Simulation summary

1. AB-type thermal ALD process (A = Ni(Me-amd)2, B = Si2H6) for NiSi on NiSi(111) terminated by both Ni and Si, doses: 10 Pa for 2 s then 100 Pa for 10 s, with 5 s purges, Me-amd: N,N'-dimethylacetamidinate: a mean-field microkinetic model on optB88-vdW//rev-vdW-DF2 (worse than guessing on published processes) (remark: this model missed its lab check; growth from the precursor alone may be false; the precursor already loosens a ligand as it lands; the model has no sink for the precursor's carbon, so any that stays limits growth; saturation is unsure, as dense layers rebuild the surface; unlimited, CVD-like growth from an endless supply of gas, off the film's composition, with solid C favoured; the precursor alone deposits more if its residues can form a compound; not yet steady) net growth per cycle (GPC) of Ni at 200 °C 1.0 atoms/nm²
2. thermal ALD of Ni onto the Ni(111) surface, Ni(CH2CHCH2)Cp pulse then CH3OH pulse, doses: 10 Pa for 2 s then 100 Pa for 10 s, with 5 s purges: a mean-field microkinetic model on RPBE//rev-vdW-DF2 (worse than guessing on published processes) (remark: this model missed its lab check; the model has no sink for the precursor's carbon, so any that stays limits growth; no growth of Ni; that may be false, as this functional puts deposition too far uphill) net growth per cycle (GPC) of Ni at 100 °C 0.00 atoms/nm², net growth per cycle (GPC) of Ni at 200 °C 0.00 atoms/nm², net growth per cycle (GPC) of Ni at 300 °C 0.00 atoms/nm², net growth per cycle (GPC) of Ni at 400 °C 0.00 atoms/nm²